Calculated properties

USrSe₂O₈ (space group P1̄), point defect F(O) (site 5 of 8), 1 in 16; PBEsol+U; calculated largest spacing between adjacent energy levels near the Fermi level 1.245 eV; calculated gap between the highest occupied and lowest unoccupied levels 0.809 eV